First-principles data

According to r2SCAN, an extra O atom in amorphous Ti38B25N37 (in one cell, at the highest saddle of the easiest endless path, with nearby atoms Ti 1.82, Ti 1.85, Ti 1.91 Å away, without zero-point energy) (remark: not checked against measurements; a most stable site has a host atom moved to another place, and a lower one may have been missed; for H in metallic glasses such barriers are mostly above the measured ones; a learned potential made the glass) has an Ea,diff of 3.67 eV.